crystal	space group	system	experimental value	theory	remark	result
perovskite-type Rh3NdB	-	-	-	r2SCAN	-	formation enthalpy -0.75 eV per atom
Nb3NaO3	Pm-3m	(3 1 0) surface	-	r2SCAN	-	surface energy per unit area 1.13 J/m^2
Pb in Ag at 320 °C and −1.5 GPa	-	-	-	VASP (PBE)	positive pressure is hydrostatic tension	exchange barrier Eex 0.308 eV; ν0 1.41 THz; solute tracer diffusion activation energy 1.33 eV; common logarithm of the diffusion constant of the solute in cm²/sec -13.34
CdW2S7	C2	-	-	r2SCAN+rVV10	-	calculated density 4.07 g/cc; energy relative to the most stable decomposition products 289 meV per atom; E_coh 4.38 eV per atom
Cs2TeO3 (cesium tellurite)	P321	-	-	r2SCAN	-	V/N 26.6 A^3/atom
Ir3Ge7-type molybdenum antimonide	-	-	-	r2SCAN	-	net magnetic moment μ 0.00 μB per atom
LiBiO2	P4/nmm	-	-	HSE06+D3	-	computed smallest direct band-gap energy Eg,dir 1.65 eV; calculated density 7.75 g/cc; energy relative to the most stable decomposition products 64 meV per atom
DyLiSe2	R-3m	(0001) surface, another cut	-	r2SCAN	may be polar	surface energy per unit area 1.04 J/m^2
AlRu2Gd2	Cmce	-	-	r2SCAN	-	net magnetic moment μ 2.84 μB per atom
KCoS2	R-3m	-	-	r2SCAN+rVV10	-	formation enthalpy -0.83 eV per atom
Na3PO4 (trisodium phosphate)	R3c	-	Na3PO4 (P-421c): formation enthalpy = -460 kcal/mol (298 K)	r2SCAN	-	formation enthalpy -2.34 eV per atom
GaAs with 50% GaP, doped with 10^18.5 cm⁻³ Mg, grown at 1000 °C with anion share 0.78 and 10^−2 bar of hydrogen, annealed at 500 °C	-	-	-	VASP (PBEsol with hybrid band edges)	-	log₁₀ of the free-hole density nh in cm⁻³ 18.48; log₁₀ of the solubility C_sol in cm⁻³ 18.90; dopant chemical potential relative to saturation -0.197 eV